Relaxed structures from a DFT study of an O vacancy near the interface of amorphous HfO2 on monolayer MoS2

They can include metastable forms and reference structures, such as a clean host or a free molecule. Learned potentials proposed many of the starting structures, and made any amorphous part.

A reaction's end (H10Hf46Mo16O95S32), relaxed in r2SCAN+rVV10:
199
Lattice="12.6898 0 0 0 10.9897 0 0 0 19.6023" pbc="T T T"
S 7.617 1.448 1.382
S 1.343 1.435 1.534
S 9.282 4.148 1.539
S 12.435 4.149 1.542
S 6.099 4.174 1.539
S 1.349 6.913 1.522
S 7.686 6.946 1.494
S 10.867 6.888 1.48
S 4.494 6.963 1.549
S 2.95 9.697 1.523
S 6.106 9.722 1.549
S 12.492 9.674 1.497
S 9.316 9.756 1.539
S 10.84 1.405 1.602
S 4.502 1.453 1.55
S 2.918 4.181 1.562
Mo 10.936 8.713 3.034
Mo 2.916 0.526 3.1
Mo 12.492 0.47 3.093
Mo 6.144 0.581 3.1
Mo 9.074 0.657 3.088
Mo 7.676 3.181 3.079
Mo 1.334 3.26 3.114
Mo 4.508 3.28 3.105
Mo 10.858 3.26 3.125
Mo 2.932 6.016 3.1
Mo 6.109 6.043 3.068
Mo 9.258 6.022 3.055
Mo 12.443 5.997 3.078
Mo 1.369 8.75 3.068
Mo 4.52 8.791 3.096
Mo 7.697 8.775 3.052
S 9.309 9.702 4.534
S 1.321 1.421 4.647
S 6.122 4.201 4.624
S 9.245 4.192 4.649
S 1.349 6.923 4.639
S 4.536 6.947 4.638
S 10.841 6.915 4.608
S 7.697 6.961 4.611
S 12.48 9.627 4.608
S 2.934 9.676 4.65
S 6.135 9.695 4.647
S 4.51 1.446 4.656
S 10.826 1.399 4.692
S 2.939 4.191 4.674
S 12.439 4.188 4.667
S 7.612 1.487 4.796
H 9.073 10.08 6.614
H 11.47 7.363 6.733
H 8.911 3.365 7.088
O 2.292 1.758 7.311
H 6.305 5.41 7.258
O 12.221 7.472 7.342
O 12.047 10.762 7.33
O 9.24 10.66 7.378
Hf 10.725 1.163 7.462
O 6.638 6.274 7.539
O 3.619 6.599 7.604
O 1.61 4.709 7.666
O 5.305 3.808 7.798
O 4.394 9.671 7.761
O 11.973 2.587 7.949
O 8.876 2.86 7.924
O 1.959 9.744 7.994
Hf 3.28 0.386 8.228
O 5.25 1.015 8.155
Hf 3.648 4.761 8.288
Hf 1.166 2.878 8.441
O 11.008 5.043 8.372
Hf 12.683 9.254 8.354
O 7.62 8.873 8.495
Hf 6.628 2.556 8.594
Hf 0.1 5.822 8.598
Hf 3.268 8.18 8.637
Hf 6.068 10.118 8.771
O 1.3 7.503 9.105
O 7.517 0.612 9.232
Hf 7.163 6.938 9.257
O 10.416 0.708 9.41
O 9.104 6.448 9.435
O 10.766 8.809 9.412
Hf 9.149 9.999 9.392
O 7.425 4.469 9.55
H 0.729 1.357 9.593
H 11.61 2.915 9.606
O 2.965 3.178 9.581
Hf 9.535 4.448 9.556
O 5.31 8.035 9.57
O 0.576 4.259 9.98
O 3.022 0.237 10.22
O 3.713 5.546 10.173
O 0.447 9.799 10.286
O 11.126 3.136 10.446
O 5.963 2.516 10.461
O 12.206 6.568 10.482
O 5.714 10.57 10.672
O 3.067 8.325 10.758
O 8.485 8.535 10.881
O 8.562 2.664 10.965
Hf 10.226 7.331 10.97
O 6.485 6.216 11.147
Hf 0.85 8.027 11.183
Hf 1.117 0.527 11.278
Hf 10.212 1.492 11.317
O 10.263 5.275 11.349
Hf 4.616 6.982 11.333
O 8.857 10.92 11.315
Hf 7.049 1.019 11.387
Hf 2.946 3.99 11.481
Hf 6.827 4.136 11.562
Hf 12.231 4.736 11.708
Hf 4.01 10.203 11.772
O 1.534 5.424 11.998
O 1.792 2.293 12.095
O 11.642 8.309 12.134
O 12 0.761 12.179
O 4.877 4.222 12.283
O 5.195 8.648 12.471
O 2.045 10.225 12.463
Hf 8.271 9.276 12.786
O 4.539 0.616 12.979
O 6.861 2.393 13
O 8.178 4.652 13.026
O 9.31 7.366 12.997
O 1.502 7.885 13.029
O 7.089 10.838 13.133
O 3.761 6.567 13.159
O 9.779 1.679 13.289
O 12.29 3.545 13.343
O 9.956 9.828 13.538
O 12.162 6.121 13.585
O 2.792 4.015 13.686
Hf 1.811 6.083 14.013
Hf 11.062 7.939 14.102
Hf 11.172 0.366 14.167
Hf 1.321 2.6 14.166
O 6.008 5.974 14.19
Hf 8.503 2.991 14.313
Hf 5.054 7.798 14.345
Hf 5.886 0.864 14.441
Hf 8.05 6.268 14.39
O 7.198 8.301 14.379
Hf 1.603 9.445 14.403
Hf 4.648 4.477 14.481
O 12.254 9.601 14.55
O 1.693 0.542 14.645
O 3.548 9.102 14.853
O 4.772 2.48 15.111
O 9.98 6.142 15.138
Hf 11.544 4.771 15.166
O 12.431 1.767 15.346
O 0.919 4.563 15.301
O 10.174 3.258 15.444
O 1.354 7.54 15.372
O 7.494 1.753 15.547
O 7.769 4.515 15.493
O 3.41 5.807 15.491
O 5.707 10.263 15.639
O 10.168 0.533 15.81
O 9.931 8.693 15.871
O 2.238 2.596 16.102
O 11.973 6.598 16.333
O 5.239 7.786 16.358
O 7.856 6.914 16.464
O 5.273 4.494 16.575
Hf 7.085 8.869 16.637
O 1.624 9.676 16.635
Hf 1.26 0.721 16.718
Hf 3.895 9.514 16.867
Hf 11.202 2.091 17.054
Hf 4.215 2.466 17.089
O 11.811 4.11 17.138
Hf 10.161 7.104 17.125
O 8.077 10.519 17.118
O 3.323 0.528 17.271
Hf 1.204 3.994 17.294
Hf 7.206 5.06 17.34
Hf 0.805 7.741 17.256
O 12.063 0.116 17.385
Hf 10.243 10.185 17.377
Hf 3.791 5.991 17.466
Hf 7.709 1.52 17.564
O 1.59 5.934 17.829
O 3.043 7.914 17.782
O 5.762 1.588 17.899
O 11.591 8.451 17.933
O 0.51 2.22 17.991
O 3.222 4.01 18.029
O 7.864 3.414 18.079
O 5.649 9.386 18.14
O 9.743 1.237 18.183
O 9.147 5.655 18.222
O 8.925 8.512 18.237
O 5.665 6.04 18.493
H 9.501 4.951 18.783
H 5.844 10.107 18.755
H 5.806 6.643 19.236
H 8.827 8.434 19.197

A reaction's end (H10Hf46Mo16O95S32), relaxed in r2SCAN+rVV10:
199
Lattice="12.6898 0 0 0 10.9897 0 0 0 19.6023" pbc="T T T"
S 7.697 1.4 1.515
S 10.906 1.406 1.543
S 6.108 4.141 1.535
S 9.312 4.126 1.519
S 12.497 4.13 1.536
S 1.388 6.885 1.53
S 7.696 6.891 1.502
S 10.902 6.874 1.485
S 2.973 9.656 1.539
S 9.31 9.668 1.512
S 12.506 9.653 1.498
S 1.381 1.399 1.554
S 4.525 1.406 1.557
S 2.953 4.139 1.579
S 4.518 6.906 1.568
S 6.115 9.655 1.55
Mo 9.297 5.978 3.045
Mo 10.911 8.716 3.03
Mo 2.952 0.484 3.12
Mo 6.125 0.488 3.102
Mo 9.294 0.494 3.072
Mo 12.482 0.47 3.096
Mo 1.37 3.222 3.129
Mo 4.543 3.231 3.122
Mo 7.712 3.233 3.072
Mo 10.897 3.239 3.096
Mo 2.956 5.976 3.12
Mo 6.128 5.981 3.086
Mo 12.482 5.973 3.075
Mo 1.382 8.719 3.075
Mo 4.546 8.732 3.112
Mo 7.713 8.722 3.061
S 7.714 1.41 4.642
S 10.867 1.396 4.643
S 6.147 4.156 4.649
S 9.295 4.165 4.628
S 7.728 6.899 4.619
S 10.87 6.892 4.587
S 9.321 9.613 4.572
S 12.481 9.607 4.609
S 1.349 1.379 4.673
S 4.544 1.395 4.678
S 2.964 4.148 4.692
S 12.468 4.164 4.662
S 1.364 6.895 4.654
S 4.558 6.895 4.666
S 2.95 9.628 4.661
S 6.151 9.638 4.659
H 9.015 10.069 6.69
H 11.178 7.365 6.999
H 8.936 3.439 7.154
O 11.853 10.705 7.236
O 2.483 2.103 7.31
O 12.077 7.479 7.333
O 9.106 10.768 7.347
H 6.22 5.421 7.407
Hf 10.646 1.224 7.535
O 12.062 2.532 7.467
O 6.672 6.275 7.518
O 1.516 4.682 7.693
O 3.563 6.536 7.671
O 5.27 3.836 7.824
O 4.324 9.747 7.757
O 8.876 2.812 7.896
O 1.891 9.784 7.86
Hf 3.154 0.506 8.219
O 5.196 1.06 8.206
Hf 3.518 4.642 8.318
Hf 12.623 9.279 8.292
O 10.969 5.004 8.364
Hf 0.984 2.806 8.546
O 7.553 8.933 8.493
Hf 0.062 5.822 8.606
Hf 3.212 8.211 8.577
Hf 6.588 2.584 8.654
Hf 5.971 10.164 8.835
H 1.334 0.907 9.028
O 1.238 7.573 9.034
O 7.481 0.64 9.251
Hf 7.165 6.976 9.251
O 10.407 0.746 9.423
O 9.092 6.476 9.424
O 10.7 8.863 9.37
Hf 9.077 10.058 9.407
O 5.266 8.06 9.538
O 7.439 4.452 9.557
O 2.855 3.124 9.691
Hf 9.576 4.441 9.653
O 0.487 4.328 9.946
H 0.083 1.93 10.092
O 3.115 0.196 10.246
O 3.706 5.465 10.201
O 0.382 9.872 10.202
O 5.926 2.53 10.506
O 12.214 6.628 10.496
O 11.012 3.293 10.683
O 3.019 8.319 10.694
O 5.721 10.583 10.755
Hf 10.214 7.405 10.936
O 8.437 8.564 10.867
Hf 1.16 0.624 11.044
O 8.521 2.641 10.974
O 6.446 6.222 11.113
Hf 0.828 8.135 11.148
Hf 10.357 1.574 11.318
Hf 4.57 6.989 11.262
O 8.889 10.941 11.326
Hf 7.11 1.052 11.403
O 10.223 5.432 11.394
Hf 2.977 3.954 11.551
Hf 6.831 4.146 11.564
Hf 12.169 4.742 11.704
Hf 3.975 10.209 11.829
O 1.514 5.309 12.034
O 1.843 2.248 12.149
O 11.625 8.374 12.132
O 12.058 0.741 12.232
O 4.911 4.18 12.354
O 1.943 10.219 12.389
O 5.144 8.617 12.47
Hf 8.267 9.311 12.774
O 6.862 2.404 13.03
O 8.189 4.669 13.028
O 9.284 7.415 13.005
O 1.5 7.858 12.981
O 4.459 0.608 13.067
O 3.748 6.517 13.103
O 7.078 10.856 13.144
O 9.804 1.699 13.289
O 12.29 3.563 13.39
O 12.157 6.148 13.608
O 9.941 9.851 13.564
O 2.81 3.988 13.75
Hf 1.801 6.065 13.981
Hf 11.186 0.367 14.136
Hf 11.054 7.954 14.074
Hf 1.319 2.571 14.151
O 6.019 5.96 14.198
Hf 8.532 3.005 14.284
Hf 5.003 7.739 14.315
Hf 1.586 9.453 14.338
Hf 5.875 0.882 14.426
Hf 8.05 6.289 14.384
O 7.164 8.32 14.375
Hf 4.664 4.455 14.484
O 12.25 9.591 14.577
O 1.711 0.522 14.663
O 3.534 9.097 14.816
O 9.982 6.152 15.135
O 4.794 2.486 15.164
Hf 11.562 4.773 15.161
O 0.935 4.575 15.322
O 1.35 7.543 15.341
O 12.448 1.744 15.367
O 7.513 1.774 15.53
O 10.179 3.264 15.469
O 7.79 4.523 15.502
O 3.456 5.865 15.463
O 5.694 10.312 15.659
O 10.182 0.543 15.824
O 9.917 8.705 15.875
O 2.251 2.578 16.119
O 5.233 7.812 16.344
O 11.98 6.573 16.361
O 7.842 6.934 16.463
O 5.279 4.506 16.613
Hf 7.067 8.897 16.571
O 1.634 9.668 16.635
Hf 1.263 0.706 16.719
Hf 3.881 9.511 16.828
Hf 11.214 2.088 17.049
Hf 4.22 2.439 17.115
Hf 10.165 7.106 17.1
O 11.824 4.098 17.156
Hf 0.816 7.736 17.218
O 8.069 10.524 17.158
O 3.329 0.521 17.309
Hf 1.215 3.982 17.288
Hf 7.196 5.074 17.322
O 12.063 0.117 17.43
Hf 3.795 5.995 17.443
Hf 10.25 10.183 17.353
Hf 7.738 1.549 17.5
O 1.614 5.93 17.828
O 3.06 7.916 17.795
O 5.796 1.564 17.939
O 11.604 8.452 17.928
O 0.529 2.214 18.017
O 3.238 4.001 18.047
O 7.821 3.437 18.133
O 5.64 9.435 18.131
O 9.732 1.274 18.204
O 9.161 5.66 18.226
O 8.949 8.503 18.247
O 5.668 6.119 18.504
H 5.832 10.304 18.515
H 9.537 4.866 18.624
H 5.831 6.944 18.979
H 8.825 8.318 19.183

A reaction's end (H10Hf46Mo16O95S32), relaxed in r2SCAN+rVV10:
199
Lattice="12.6898 0 0 0 10.9897 0 0 0 19.6023" pbc="T T T"
S 12.551 9.583 1.408
S 7.692 1.341 1.531
S 6.105 4.08 1.544
S 9.31 4.053 1.525
S 1.366 6.84 1.539
S 7.69 6.838 1.514
S 10.864 6.859 1.529
S 2.961 9.613 1.54
S 9.295 9.614 1.529
S 1.325 1.349 1.573
S 4.514 1.363 1.561
S 10.889 1.365 1.575
S 2.944 4.097 1.577
S 12.471 4.093 1.556
S 4.499 6.868 1.566
S 6.106 9.62 1.551
Mo 10.999 8.766 3.036
Mo 12.42 0.296 3.078
Mo 2.935 0.437 3.108
Mo 6.106 0.436 3.115
Mo 9.275 0.448 3.101
Mo 1.361 3.213 3.136
Mo 4.528 3.186 3.125
Mo 7.715 3.177 3.091
Mo 10.883 3.209 3.132
Mo 2.942 5.928 3.12
Mo 6.111 5.927 3.083
Mo 9.251 5.873 3.067
Mo 12.465 5.935 3.087
Mo 1.361 8.68 3.081
Mo 4.543 8.698 3.112
Mo 7.667 8.663 3.068
S 1.288 1.31 4.612
S 6.133 4.107 4.649
S 7.702 6.844 4.616
S 1.355 6.853 4.65
S 10.844 6.893 4.576
S 9.297 9.54 4.572
S 4.512 1.351 4.676
S 7.698 1.355 4.67
S 10.833 1.354 4.716
S 2.965 4.111 4.705
S 9.279 4.098 4.677
S 12.462 4.139 4.674
S 4.547 6.853 4.655
S 12.513 9.529 4.709
S 2.942 9.594 4.656
S 6.136 9.594 4.673
H 9.216 10.027 6.578
H 11.463 7.367 6.723
H 0.244 0.303 6.922
H 8.963 3.453 7.083
H 6.281 5.438 7.293
O 9.44 10.595 7.34
O 2.123 1.7 7.376
O 12.18 7.458 7.376
O 12.17 10.892 7.375
Hf 10.557 1.363 7.485
O 12.031 2.577 7.511
O 6.643 6.299 7.546
O 3.567 6.61 7.571
O 1.547 4.676 7.668
O 8.922 2.842 7.848
O 5.29 3.839 7.784
O 4.373 9.695 7.775
O 1.94 9.767 8.009
O 5.235 1.045 8.143
Hf 3.268 0.422 8.248
Hf 3.586 4.75 8.236
O 11.052 4.944 8.435
Hf 0.014 9.206 8.436
Hf 1.011 2.866 8.49
O 7.629 8.92 8.466
Hf 6.607 2.597 8.594
Hf 0.089 5.821 8.595
Hf 3.28 8.176 8.646
Hf 6.061 10.146 8.759
O 7.542 0.639 9.147
O 1.282 7.529 9.088
Hf 7.197 6.98 9.247
O 10.425 0.781 9.374
O 9.136 6.443 9.434
O 10.787 8.876 9.408
Hf 9.149 10.045 9.375
O 2.964 3.168 9.527
O 7.459 4.449 9.531
H 0.597 1.343 9.642
O 5.304 8.045 9.566
Hf 9.593 4.422 9.685
O 0.69 4.28 10.063
O 3.628 5.601 10.097
O 3.014 0.239 10.223
O 0.481 9.744 10.338
O 5.95 2.528 10.443
O 12.174 6.566 10.451
O 11.135 3.239 10.634
O 5.748 10.613 10.659
O 3.064 8.299 10.779
O 8.48 8.567 10.846
O 8.563 2.664 10.924
Hf 10.219 7.378 10.965
O 6.501 6.238 11.101
Hf 0.873 7.938 11.226
Hf 1.138 0.514 11.309
Hf 10.316 1.583 11.293
Hf 4.607 6.92 11.348
O 8.885 10.954 11.279
Hf 7.11 1.067 11.366
Hf 2.798 4.056 11.386
O 10.234 5.373 11.43
Hf 6.784 4.166 11.53
Hf 12.175 4.736 11.719
Hf 4.036 10.185 11.749
O 1.49 5.589 11.981
O 1.765 2.317 12.084
O 11.655 8.302 12.133
O 12.023 0.749 12.2
O 4.81 4.375 12.177
O 5.223 8.635 12.434
O 2.1 10.26 12.499
Hf 8.271 9.327 12.757
O 4.525 0.596 12.974
O 6.832 2.448 12.958
O 8.146 4.694 12.99
O 9.295 7.422 12.986
O 1.492 7.943 13.078
O 7.108 10.9 13.113
O 3.75 6.622 13.203
O 9.795 1.731 13.261
O 12.309 3.599 13.384
O 9.953 9.868 13.518
O 2.746 4.083 13.624
O 12.171 6.172 13.65
Hf 1.775 6.126 14.036
Hf 11.05 7.983 14.093
Hf 11.16 0.406 14.165
Hf 1.322 2.64 14.171
O 6.002 6.023 14.169
Hf 8.513 3.042 14.264
Hf 5.065 7.864 14.338
Hf 5.864 0.9 14.405
Hf 4.607 4.549 14.433
Hf 8.049 6.31 14.372
O 7.208 8.35 14.371
Hf 1.595 9.492 14.43
O 12.243 9.642 14.549
O 1.696 0.58 14.658
O 3.535 9.116 14.867
O 4.756 2.538 15.055
O 9.987 6.198 15.131
Hf 11.544 4.808 15.205
O 12.431 1.797 15.35
O 0.92 4.594 15.334
O 10.162 3.297 15.443
O 1.317 7.576 15.412
O 7.494 1.799 15.479
O 7.787 4.556 15.466
O 3.373 5.811 15.506
O 5.704 10.28 15.586
O 10.152 0.577 15.808
O 9.934 8.733 15.861
O 2.249 2.635 16.1
O 11.966 6.574 16.436
O 7.851 6.948 16.446
O 5.24 7.815 16.364
O 5.276 4.531 16.536
Hf 7.081 8.904 16.618
Hf 1.268 0.757 16.728
O 1.62 9.712 16.66
Hf 3.887 9.54 16.869
Hf 4.231 2.508 17.049
Hf 11.207 2.113 17.057
Hf 10.146 7.142 17.126
O 8.071 10.556 17.093
O 11.815 4.109 17.163
O 3.339 0.566 17.253
Hf 1.215 4.02 17.314
Hf 7.202 5.088 17.312
Hf 0.798 7.764 17.294
O 12.055 0.152 17.384
Hf 10.24 10.216 17.367
Hf 7.734 1.567 17.471
Hf 3.793 6.018 17.468
O 5.789 1.6 17.842
O 3.046 7.942 17.792
O 1.607 5.956 17.861
O 11.565 8.505 17.93
O 0.532 2.24 18.005
O 3.246 4.029 18.027
O 7.845 3.445 18.071
O 5.646 9.486 18.116
O 9.729 1.271 18.18
O 9.14 5.679 18.21
O 8.892 8.546 18.22
O 5.674 6.048 18.486
H 5.832 10.306 18.597
H 9.498 4.961 18.748
H 8.784 8.471 19.179
H 5.816 6.59 19.274

A reaction's end (H10Hf46Mo16O95S32), relaxed in r2SCAN+rVV10 under constraints:
199
Lattice="12.6898 0 0 0 10.9897 0 0 0 19.6023" pbc="T T T"
S 7.714 1.438 1.514
S 6.131 4.176 1.534
S 9.334 4.159 1.522
S 12.514 4.164 1.534
S 1.405 6.924 1.521
S 7.718 6.926 1.497
S 10.92 6.907 1.481
S 2.993 9.698 1.53
S 6.136 9.703 1.543
S 9.332 9.705 1.504
S 12.53 9.694 1.487
S 1.397 1.44 1.551
S 4.545 1.447 1.552
S 10.924 1.444 1.552
S 2.974 4.179 1.572
S 4.538 6.953 1.561
Mo 9.313 6.008 3.041
Mo 7.723 8.76 3.049
Mo 10.941 8.754 3.017
Mo 2.968 0.525 3.108
Mo 6.142 0.526 3.097
Mo 9.304 0.53 3.069
Mo 12.502 0.5 3.09
Mo 1.394 3.264 3.12
Mo 4.559 3.272 3.113
Mo 7.733 3.272 3.069
Mo 10.911 3.279 3.099
Mo 2.976 6.013 3.106
Mo 6.144 6.018 3.075
Mo 12.501 6.008 3.065
Mo 1.4 8.76 3.062
Mo 4.569 8.781 3.1
S 7.729 1.449 4.637
S 10.881 1.427 4.646
S 6.165 4.197 4.637
S 9.312 4.202 4.628
S 1.387 6.935 4.634
S 4.577 6.939 4.644
S 7.745 6.938 4.602
S 10.89 6.932 4.571
S 9.341 9.642 4.553
S 12.505 9.639 4.595
S 2.97 9.671 4.645
S 6.172 9.678 4.648
S 1.368 1.417 4.653
S 4.56 1.436 4.664
S 2.988 4.192 4.68
S 12.492 4.204 4.651
H 9.049 10.051 6.654
H 11.374 7.342 6.772
H 8.944 3.407 7.129
H 6.258 5.396 7.325
O 12.159 7.448 7.33
O 11.863 10.672 7.279
O 2.506 2.025 7.365
O 9.125 10.718 7.351
Hf 10.64 1.203 7.495
O 12.044 2.53 7.54
O 6.668 6.253 7.52
O 3.578 6.542 7.637
O 1.545 4.679 7.675
O 4.37 9.679 7.731
O 5.297 3.806 7.816
O 8.887 2.806 7.894
O 1.919 9.757 7.908
H 0.793 0.781 8.104
O 5.246 1.003 8.143
Hf 3.264 0.43 8.176
Hf 3.577 4.67 8.3
Hf 12.632 9.234 8.322
O 10.996 4.977 8.374
Hf 1.048 2.859 8.476
O 7.613 8.868 8.482
Hf 6.623 2.564 8.622
Hf 0.07 5.806 8.604
Hf 3.231 8.179 8.589
Hf 6.042 10.1 8.76
H 0.742 0.868 8.911
O 1.259 7.528 9.073
O 7.503 0.607 9.23
Hf 7.183 6.921 9.246
O 10.421 0.726 9.412
O 9.115 6.426 9.436
O 10.739 8.822 9.394
Hf 9.118 10.018 9.396
O 7.45 4.441 9.549
O 5.3 8.041 9.537
Hf 9.595 4.396 9.638
O 2.911 3.188 9.661
O 0.531 4.265 9.955
O 2.975 0.263 10.167
O 3.698 5.53 10.18
O 0.427 9.836 10.249
O 5.933 2.509 10.465
O 12.197 6.571 10.487
O 11.084 3.201 10.634
O 3.044 8.345 10.707
O 5.697 10.577 10.657
O 8.518 2.629 10.95
O 8.457 8.533 10.865
Hf 10.21 7.349 10.956
O 6.458 6.205 11.12
Hf 0.823 8.057 11.16
Hf 1.106 0.548 11.315
Hf 10.272 1.556 11.306
Hf 4.595 6.994 11.284
O 8.861 10.915 11.309
Hf 7.073 1.021 11.375
O 10.236 5.35 11.399
Hf 2.946 4.002 11.512
Hf 6.813 4.128 11.553
Hf 12.177 4.692 11.696
Hf 3.994 10.212 11.727
O 1.496 5.383 12.011
O 1.775 2.294 12.133
O 11.629 8.332 12.127
O 12.003 0.746 12.212
O 4.882 4.192 12.314
O 2.023 10.225 12.445
O 5.144 8.652 12.461
Hf 8.261 9.29 12.767
O 4.485 0.607 12.972
O 6.853 2.387 12.995
O 8.165 4.655 13.015
O 9.29 7.389 12.998
O 1.494 7.886 13.005
O 3.743 6.544 13.112
O 7.056 10.832 13.111
O 9.778 1.692 13.287
O 12.281 3.563 13.4
O 9.933 9.84 13.549
O 12.159 6.146 13.63
O 2.779 4.018 13.723
Hf 1.78 6.079 13.996
Hf 11.047 7.947 14.085
Hf 11.142 0.372 14.172
Hf 1.304 2.606 14.187
O 5.999 5.973 14.185
Hf 8.505 3 14.288
Hf 5.011 7.774 14.321
Hf 5.853 0.87 14.403
Hf 8.037 6.278 14.381
O 7.169 8.309 14.365
Hf 1.582 9.443 14.396
Hf 4.639 4.474 14.476
O 12.236 9.606 14.55
O 1.684 0.533 14.654
O 3.521 9.085 14.852
O 4.758 2.477 15.119
O 9.972 6.153 15.137
Hf 11.54 4.773 15.183
O 0.919 4.571 15.335
O 12.421 1.751 15.369
O 1.312 7.541 15.364
O 7.48 1.757 15.508
O 10.156 3.26 15.464
O 7.765 4.519 15.486
O 3.424 5.857 15.468
O 5.686 10.287 15.624
O 10.143 0.541 15.828
O 9.923 8.702 15.874
O 2.227 2.584 16.123
O 5.228 7.801 16.347
O 11.963 6.556 16.397
O 7.836 6.921 16.452
O 5.262 4.495 16.576
Hf 7.059 8.879 16.593
O 1.607 9.669 16.639
Hf 1.244 0.711 16.726
Hf 3.877 9.508 16.854
Hf 11.191 2.085 17.065
Hf 4.21 2.446 17.092
Hf 10.145 7.104 17.115
O 8.056 10.516 17.133
O 11.803 4.088 17.162
O 3.314 0.522 17.286
Hf 1.196 3.982 17.314
Hf 7.188 5.061 17.324
Hf 0.792 7.731 17.254
O 12.042 0.112 17.408
Hf 10.228 10.178 17.381
Hf 7.716 1.532 17.492
Hf 3.779 5.99 17.45
O 1.598 5.927 17.838
O 3.037 7.912 17.786
O 5.777 1.566 17.904
O 11.578 8.457 17.937
O 0.507 2.204 18.016
O 3.225 3.999 18.03
O 7.83 3.419 18.092
O 5.633 9.428 18.124
O 9.715 1.246 18.201
O 9.133 5.655 18.218
O 8.911 8.502 18.238
O 5.652 6.058 18.488
H 5.826 10.255 18.588
H 9.497 4.908 18.71
H 5.801 6.725 19.17
H 8.778 8.342 19.18
